Computed values

We ran optB88-vdW on Sr3MgO4 (strontium magnesium oxide) [Pm-3m, #221] and found that its volume is 15.9 Å³ per atom.
We ran OFR2 on intermetallic CoPt2Cu2 [P-3m1, #164] (-2.4% uniaxial strain along [0001]) and found that its density of states within about 0.2 eV of the Fermi level is 0.767 states/eV per atom, its spin polarisation near the Fermi level is -51.59 % and its largest spin moment on one atom is 1.880 μB.
When AgCu2GaSe4 [I-42m] is calculated with PET-OMat-S (machine-learned potential), the volume is 23.0 Å³ per atom.
When Cd3GeS3Te [Amm2, #38] (-3% biaxial strain in the (001) plane) is calculated with DD-r2SCANH, the theoretical smallest direct gap is 2.218 eV.